First-principles data

- amorphous InGaZnO4 (cooled at 3 K/ps), Zn atom (bonded to 4 O; 2.36 Å from the defect) at interstitial H (charge +1; as a hydroxyl; nearest metals Zn at 2.4 Å, Zn at 2.5 Å, In at 2.6 Å, Ga at 2.9 Å and In at 3.0 Å): LAK on r2SCAN geometries (remark: such values missed their lab check; a learned potential made the glass; includes a lasting rearrangement of the glass) ⁶⁷Zn quadrupolar coupling constant C_Q 25.2 MHz